First-principles data

formula	space group	functional	result
CoGa2IrO8	Cmmm	r²SCAN+U	density of states at the Fermi energy including spin-orbit interaction 0.26 per eV per atom
TiFeAl	Cmcm	DFT-r2SCAN	magnetization 0.36 T; spin polarisation at the Fermi level 12 %
Cs2LiLaI6	P-3m1	r²SCAN+rVV10	band center ε_5p − E_VBM of occupied I states -1.22 eV
FeNi5Zn2	I4/mmm	DFT-r2SCAN	incompressibility 185 GPa
ordered BaMg2.5Zn2.5	Pmmm	DFT-r2SCAN	elastic modulus c44 20.2 GPa; elastic modulus c55 31.9 GPa; elastic modulus c66 26.6 GPa
Ga	Cmcm	DFT-r2SCAN	(ρλ)_max (worst transport axis) 8.61 ×10⁻¹⁶ Ω m²
TiNbAs	Pnma	DFT-r2SCAN	E_f -0.81 eV per atom
GaAsSeS3	P1	r²SCAN + SOC	energy separation of the spin-split valence bands 4 meV; valence-band linear Rashba/Dresselhaus spin-splitting coefficient 0.08 eV Å; conduction-band spin splitting Δ_c 0.00 meV; spin-splitting parameter α of the conduction band 0.08 eV Å
LaCu3Al2	Cmmm	DFT-r2SCAN	elastic modulus c44 68.7 GPa; elastic modulus c55 57.7 GPa; elastic modulus c66 49.2 GPa
ThRh2Ge2	I4/mmm	DFT-r2SCAN	Th 6d partial density of states at the Fermi level per eV per Th atom 0.75; Th 5f partial density of states at the Fermi level per eV per Th atom 0.26; Rh 4d partial density of states at the Fermi level per eV per Rh atom 0.76; Ge 4s partial density of states at the Fermi level per eV per Ge atom 0.019; Ge 4p partial density of states at the Fermi level per eV per Ge atom 0.27
CaV4O4(PO4)4	P-1	r²SCAN+U	elastic modulus c44 84.9 GPa; elastic modulus c55 68.4 GPa; elastic modulus c66 77.7 GPa; elastic modulus c14 7.0 GPa; elastic modulus c15 -13.9 GPa; elastic modulus c16 -1.5 GPa
Ca2Y2Rh3	R-3m	DFT-r2SCAN	bare Drude plasma energy 3.17 eV; minimum unscreened plasma energy over polarizations 2.81 eV; lowest volume plasmon energy E_p 10.68 eV; plasmonic figure of merit −ε′/ε″ at 633 nm 0.50; total solar absorptance of an opaque surface 40 %; luminous transmittance of a 10 nm thick film 40 %
ordered Ba0.5Ca0.5AuGa	P-3m1	DFT-r2SCAN	lightness in the CIE L*a*b* color space 84; CIELAB a* -7; yellowness (b*) 2; CIELAB chroma C* 7
RbAgPu2Te4	Cmcm	r²SCAN+rVV10	nearest-neighbour bond length d(Ag–Te) 2.77 angstrom; nearest-neighbour bond length d(Pu–Te) 3.13 angstrom; nearest-neighbour bond length d(Rb–Te) 3.52 angstrom
Cs3Y2NpS6	C2/m	r²SCAN+rVV10	mean atoms-in-molecules (AIM) basin volume for Cs 35.4 Å^3; mean atoms-in-molecules (AIM) basin volume for Y 14.8 Å^3; mean atoms-in-molecules (AIM) basin volume for Np 21.3 Å^3; mean atoms-in-molecules (AIM) basin volume for S 32.3 Å^3
Am4ZrO10	R-3m	DFT-r2SCAN	E_f -3.19 eV per atom